PBEsol+DMFT run on cubic MnRuNiGa (F-43m), (110) face, 6.2 Å slab finished: highest long-lived on-site d-electron moment in the paramagnetic (PM) phase = 3.825 Bohr magnetons, maximum short-time (τ = 0) d-shell moment = 3.938 Bohr magnetons
PBEsol+DMFT run on tetragonal Nb2IrRh (P4/mmm), neutral H_i defect, 32 atoms per supercell finished: highest long-lived on-site d-electron moment in the paramagnetic (PM) phase = 0.127 Bohr magnetons, maximum short-time (τ = 0) d-shell moment = 1.722 Bohr magnetons
PBEsol+DMFT run on HfMn4Ga (F-43m), Ge substituting for Ga, 1 in 4 (remark: doubtful: the result may owe much to the strain of another method's geometry) finished: highest long-lived on-site d-electron moment in the paramagnetic (PM) phase = 1.481 Bohr magnetons, maximum short-time (τ = 0) d-shell moment = 2.506 Bohr magnetons
PBEsol+DMFT run on tetragonal Ti4Fe5Ga (P4/mmm), (101) face, 5.7 Å slab finished: highest long-lived on-site d-electron moment in the paramagnetic (PM) phase = 2.455 Bohr magnetons, maximum short-time (τ = 0) d-shell moment = 2.691 Bohr magnetons
PBEsol+DMFT run on tetragonal TiVMo6 (P4/mmm) finished: highest long-lived on-site d-electron moment in the paramagnetic (PM) phase = 0.061 Bohr magnetons, maximum short-time (τ = 0) d-shell moment = 1.822 Bohr magnetons
PBEsol+DMFT run on orthorhombic W2MoVO8 (Cmm2), (010) face, 10.2 Å slab finished: highest long-lived on-site d-electron moment in the paramagnetic (PM) phase = 2.086 Bohr magnetons, maximum short-time (τ = 0) d-shell moment = 2.483 Bohr magnetons
PBEsol+DMFT run on monoclinic Tb3Y2Ru2O12 (C2/m) finished: highest long-lived on-site d-electron moment in the paramagnetic (PM) phase = 0.917 Bohr magnetons, maximum short-time (τ = 0) d-shell moment = 1.792 Bohr magnetons, quasiparticle mass enhancement = 2.292
PBEsol+DMFT run on rhombohedral Ca2Pd3Ga (R-3m), Ta_Ca defect, doped with 25% tantalum finished: highest long-lived on-site d-electron moment in the paramagnetic (PM) phase = 0.015 Bohr magnetons, maximum short-time (τ = 0) d-shell moment = 0.662 Bohr magnetons
PBEsol+DMFT run on hexagonal Fe3As (P6_3/mmc), (0001) face, 8.4 Å slab finished: highest long-lived on-site d-electron moment in the paramagnetic (PM) phase = 2.338 Bohr magnetons, maximum short-time (τ = 0) d-shell moment = 2.633 Bohr magnetons
PBEsol+DMFT run on trigonal Cr2SbTe6 (P-31m), (11-20) face, 3.5 Å slab (remark: not the ground state) finished: highest long-lived on-site d-electron moment in the paramagnetic (PM) phase = 4.106 Bohr magnetons, maximum short-time (τ = 0) d-shell moment = 4.207 Bohr magnetons
PBEsol+DMFT run on orthorhombic CoCrAs2 (Pmn2_1), (100) face, 3.5 Å slab finished: highest long-lived on-site d-electron moment in the paramagnetic (PM) phase = 2.443 Bohr magnetons, maximum short-time (τ = 0) d-shell moment = 3.029 Bohr magnetons
PBEsol+DMFT run on ordered inverse spinel Zn2TiO4, Co_Zn defect (6-fold site), 1/8 substitution finished: highest long-lived on-site d-electron moment in the paramagnetic (PM) phase = 2.841 Bohr magnetons, maximum short-time (τ = 0) d-shell moment = 2.874 Bohr magnetons